compound  symmetry  system  theory  calculated band gap [eV]  experiment
Cd4SeSTe2  Pm  biaxially strained by +1.2% in the (001) plane  GGA-PBEsol  0.0  -
SnSiC2  P6_3mc  -  GW (G0W0@PBE)  1.7  -
CuAu-ordered GaInSb2  -  -  revPBE+D3(BJ)  0.0  Ga0.5In0.5Sb (alloy, F-43m): band gap = 0.43 eV
Li4SiGeO6  Cm  +1.2% axial strain in the [001] direction  GLLB-SC  7.3  -
AuBr  P42/ncm  +1% uniaxial strain along [100]  PBE+D3(BJ)  1.5  -
Cd4Se3S  P-43m  biaxially strained by -0.5% in the (001) plane  LDA  0.3  -
CsNbO3  Amm2  -  HSE06@PBE  5.6  -
Al2LuYO6  I-42m  pressurized to 15 GPa  PBE+SOC  3.8  -